| compound | symmetry | case | theory | remark | result |
|---|---|---|---|---|---|
| 4H-SiC | P6₃mc | pair made of Ti substituting for Si and the C vacancy, on the hexagonal site of C and the quasi-cubic site of Si, net spin 1 μB at charge +1 and 0 μB at charge 0 | r²SCAN | the spin is unsure; a lower electronic state was found; such values missed their lab check | E(q = +1, Req of q = 0) − E(q = +1, Req of q = +1) 0.42 eV; mean number of phonons emitted (Huang–Rhys factor) on relaxing in charge state +1 from the charge 0 geometry 8.6; energy of the effective phonon mode at charge +1, 1D configuration coordinate for the +1/0 transition 42 meV; E(q = 0, Req of q = +1) − E(q = 0, Req of q = 0) 0.41 eV; mean number of phonons emitted (Huang–Rhys factor) on relaxing in charge state 0 from the charge +1 geometry 8.1; energy of the effective phonon mode at charge 0, 1D configuration coordinate for the +1/0 transition 44 meV |
| hydroxylated (0001) surface of α-Al₂O₃ with a bridging OH density of 15.3 nm⁻² | - | surface O atom (bonded to 2 Al, and to Si of the adsorbate; 0.1 Å above the adsorbate-free surface's top heavy atom; one of 2 alike) beside the adsorbed product of the step O-H* + O-SiHCl2* → (O)2SiHCl* + HCl (earlier: SiHCl3 binds at O-H and loses Cl as HCl), coverage 0.73 per nm² | HSE06 ΔSCF on r2SCAN+rVV10 geometries | its lab check passed, but had no case like this; the product may have lower forms | O 1s XPS peak position on a binding-energy scale zeroed at the adsorbate-free surface's vacuum level and calibrated with one measured line 534.91 eV; O 1s CLS relative to the substrate component 0.75 eV |
| adsorbed Co monomer on ML 1T-HfS₂ | - | - | PBEsol | the same calculation in r2SCAN+rVV10 missed its lab check on barriers | adatom migration barrier for hopping in the most favorable direction 1.217 eV |
| amorphous InGaZnO4 of low density (4.75 g/cm³) | - | Ga atom (bonded to 4 O at 1.81 to 1.90 Å), defect-free, quenched sample 4 | r²SCAN | such values missed their lab check; a learned potential made the glass | ⁷¹Ga NMR quadrupolar coupling parameter C_Q 15.9 MHz; electric-field-gradient (EFG) asymmetry η 0.53 |
| pristine Ru(0001) | - | reaction SiH3(nBu) → C4H11Si* + H* (by C-H scission; SiH3(nBu) = butylsilane), 1.01 nm² cell, gas at 10 Pa | transition-state theory on rev-vdW-DF2//r2SCAN+rVV10 | this method missed its lab check on sticking probabilities; other bonds change too; with estimated vibrations | log10 of the net rate per site in s⁻¹ at 150 °C, for this reaction in the absence of competing ones 4.4; log10 of the net rate per site in s⁻¹ at 250 °C, for this reaction in the absence of competing ones 4.4; log10 of the net rate per site in s⁻¹ at 350 °C, for this reaction in the absence of competing ones 4.4; log10 of the net rate per site in s⁻¹ at 450 °C, for this reaction in the absence of competing ones 4.3 |
| CsGa₇ | R3̄m | r2SCAN structure | r²SCAN | - | average Fermi velocity 6.39 ×10⁵ m/s |
| Si(111) covered by 1 ML H (one per top Si atom) | - | etch step (*Si)SiF3 + HF(g) + HF(g) → *SiH + HF(g) + SiF4(g) (HF breaking the last Si-Si back bond, with a second HF as the proton's relay; once the site has reacted with 2 HF), 1.15 nm² cell | ωB97M-V//r2SCAN+rVV10 with a CCSD(T) cluster correction | r2SCAN+rVV10 missed its lab check on barriers | activation energy from the adsorbed state 2.01 eV; relative energy of the transition state, with the separated reactants as zero 1.43 eV; backward barrier from an intermediate 3.67 eV |
| loss of one H atom from adsorbed CHCHCHCHCCH to the Mo(111) surface, leaving CHCCHCHCCH* and H* | - | - | RPBE//rev-vdW-DF2 | - | ETS − EIS, with the adsorbed reactant as initial state 0.44 eV |